First-principles data

HF adsorbate on Si(110) with a complete Si–H termination layer, non-dissociative adsorption, θ = 0.80 nm⁻²; r2SCAN+rVV10; minimum non-bonding H···H separation, adsorbate to surface: 1.69 Å; largest F-H bond length change upon adsorption: 0.010 Å
HCl on Ge(100)-(2×1) with each dimer atom capped by a single H, non-dissociative adsorption, θ = 0.78 nm⁻²; r2SCAN+rVV10; minimum non-bonding H···H separation, adsorbate to surface: 1.83 Å; largest Cl-H bond length change upon adsorption: 0.014 Å
EtSH adsorbed on 4H-SiC(0001), with one H on each top Si atom, non-dissociative adsorption, θ = 1.02 nm⁻²; r2SCAN+rVV10; minimum non-bonding H···H separation, adsorbate to surface: 2.38 Å
GeEt4 adsorbed on hydroxylated α-Al2O3(0001), with 15.3 bridging OH per nm², non-dissociative adsorption, θ = 0.73 nm⁻²; r2SCAN+rVV10; minimum non-bonding H···H separation, adsorbate to surface: 1.93 Å
(benzene)(1,3-cyclohexadiene)ruthenium adsorbed on α-cristobalite SiO2(101) with 2.4 OSiMe3 and 2.4 OH per nm², non-dissociative adsorption, θ = 0.61 nm⁻²; r2SCAN+rVV10 (remark: one of several forms of this termination); minimum non-bonding H···H separation, adsorbate to surface: 2.16 Å; largest Ru-C bond length change upon adsorption: -0.033 Å; largest C-C bond length change upon adsorption: -0.014 Å